{"compound": "LaNi3B2", "space_group": "P6/mmm", "method": "MACE-MPA-0 (machine-learned potential)", "shear modulus (Hill average) [GPa]": 84.37, "Young's modulus (Hill average) [GPa]": 218.7, "elastic constant C11 [GPa]": 286.9, "elastic constant C12 [GPa]": 86.35, "elastic constant C13 [GPa]": 139.6, "elastic constant C33 [GPa]": 317.9}
{"compound": "Ag4Ga7Al", "space_group": "Amm2", "method": "PET-OMat-S (machine-learned potential)", "shear modulus (Hill average) [GPa]": 9.34, "Young's modulus (Hill average) [GPa]": 26.71}
{"compound": "rock-salt magnesium telluride", "system": "relaxed from P3221", "method": "PBE+D3(BJ)", "shear modulus (Hill average) [GPa]": 36.34, "Young's modulus (Hill average) [GPa]": 89.42, "elastic constant C11 [GPa]": 111.9, "elastic constant C12 [GPa]": 27.00, "elastic constant C44 [GPa]": 32.75, "energy relative to the rocksalt structure [meV/atom]": 1.84}
{"compound": "Rb2FCl", "space_group": "P4/mmm", "method": "PET-MAD-S 1.6 (machine-learned potential)", "shear modulus (Hill average) [GPa]": 12.28, "Young's modulus (Hill average) [GPa]": 30.67, "elastic constant C11 [GPa]": 35.95, "elastic constant C12 [GPa]": 18.87, "elastic constant C13 [GPa]": 6.14, "elastic constant C33 [GPa]": 48.84}
{"compound": "rock-salt yttrium nitride", "method": "PBEsol", "shear modulus (Hill average) [GPa]": 129.0, "Young's modulus (Hill average) [GPa]": 309.3, "elastic constant C11 [GPa]": 348.6, "elastic constant C12 [GPa]": 82.55, "elastic constant C44 [GPa]": 126.4}
{"compound": "CoNi3GeSi3", "space_group": "Pm", "method": "GFN1-xTB (tight binding)", "remark": "doubtful: it relaxed to a cell whose proportions differ from the given one's by over 8%", "shear modulus (Hill average) [GPa]": 41.77, "Young's modulus (Hill average) [GPa]": 110.9}
{"compound": "AuNi2", "space_group": "I4/mmm", "method": "EAM (force field)", "shear modulus (Hill average) [GPa]": 30.69, "Young's modulus (Hill average) [GPa]": 85.84, "elastic constant C11 [GPa]": 144.3, "elastic constant C12 [GPa]": 139.3, "elastic constant C13 [GPa]": 137.8, "elastic constant C33 [GPa]": 155.1}
{"compound": "wurtzite indium arsenide", "experiment": "InAs (F-43m): shear modulus 28 GPa, Young's modulus 74 GPa", "method": "GFN1-xTB (tight binding)", "shear modulus (Hill average) [GPa]": 14.65, "Young's modulus (Hill average) [GPa]": 40.25, "elastic constant C11 [GPa]": 73.58, "elastic constant C12 [GPa]": 44.42, "elastic constant C13 [GPa]": 37.84, "elastic constant C33 [GPa]": 90.76}
{"compound": "ordered AlSe0.5S0.5", "space_group": "P3m1", "method": "MACE-MPA-0+D3(BJ) (machine-learned potential)", "shear modulus (Hill average) [GPa]": 12.65, "Young's modulus (Hill average) [GPa]": 33.00, "elastic constant C11 [GPa]": 97.50, "elastic constant C12 [GPa]": 32.49, "elastic constant C13 [GPa]": 7.78, "elastic constant C33 [GPa]": 25.12}
{"compound": "Mo7Co", "space_group": "Cmmm", "method": "MACE-MPA-0 (machine-learned potential)", "shear modulus (Hill average) [GPa]": 91.06, "Young's modulus (Hill average) [GPa]": 246.0, "Poisson's ratio (Hill average)": 0.351, "longitudinal speed of sound in a polycrystal [km/s]": 6.290, "transverse speed of sound in a polycrystal [km/s]": 3.017, "elastic Debye temperature [K]": 408.1}
{"compound": "ordered Ta0.5Nb0.5P", "space_group": "Imm2", "method": "PET-MAD-S 1.6 (machine-learned potential)", "shear modulus (Hill average) [GPa]": 97.83, "Young's modulus (Hill average) [GPa]": 246.4, "Poisson's ratio (Hill average)": 0.259, "longitudinal speed of sound in a polycrystal [km/s]": 5.849, "transverse speed of sound in a polycrystal [km/s]": 3.335, "elastic Debye temperature [K]": 439.3}
{"compound": "MgO (magnesium oxide)", "space_group": "P42/mnm", "experiment": "MgO (Fm-3m): Young's modulus 300 GPa (298 K); MgO (phase not stated): shear modulus 132 GPa (100 K, isotropic average)", "method": "PBEsol", "shear modulus (Hill average) [GPa]": 33.63, "Young's modulus (Hill average) [GPa]": 91.56, "elastic constant C11 [GPa]": 117.3, "elastic constant C12 [GPa]": 97.37, "elastic constant C13 [GPa]": 97.15}
{"compound": "ordered Sn0.5Ge0.5O2", "space_group": "I41/a", "method": "PET-MAD-S 1.6 (machine-learned potential)", "shear modulus (Hill average) [GPa]": 58.94, "Young's modulus (Hill average) [GPa]": 161.0, "elastic constant C11 [GPa]": 397.3, "elastic constant C12 [GPa]": 183.2, "elastic constant C13 [GPa]": 127.7, "elastic constant C33 [GPa]": 225.8}
{"compound": "RuTl3", "space_group": "P42/mnm", "method": "PET-OMat-S (machine-learned potential)", "shear modulus (Hill average) [GPa]": 32.57, "Young's modulus (Hill average) [GPa]": 84.03, "elastic constant C11 [GPa]": 102.3, "elastic constant C12 [GPa]": 53.62, "elastic constant C13 [GPa]": 50.57, "elastic constant C33 [GPa]": 88.03}
{"compound": "KLaHf2O6", "space_group": "P4/mmm", "method": "PBE", "shear modulus (Hill average) [GPa]": 91.92, "Young's modulus (Hill average) [GPa]": 232.7, "elastic constant C11 [GPa]": 318.8, "elastic constant C12 [GPa]": 67.48, "elastic constant C13 [GPa]": 92.44}
{"compound": "ordered Ge0.5Sn0.5HfC", "space_group": "Imm2", "method": "PET-MAD-S 1.6 (machine-learned potential)", "shear modulus (Hill average) [GPa]": 37.26, "Young's modulus (Hill average) [GPa]": 101.3}